DFT results

| Formula | System | Method | Remark | ⁷¹Ga C_Q [MHz] | Asymmetry ηQ of the quadrupole coupling tensor |
|---|---|---|---|---|---|
| a-InGaZnO4 | Ga atom (bonded to 4 O; 2.84 Å from the defect) at interstitial H (charge -1; as H on metal; nearest metals Zn at 1.7 Å, Zn at 1.7 Å, Ga at 2.8 Å, Zn at 3.4 Å and Ga at 3.5 Å) | r2SCAN | such values missed their lab check; a learned potential made the glass; usually not the lowest form at this charge; includes a lasting rearrangement of the glass | 23.6 | 0.57 |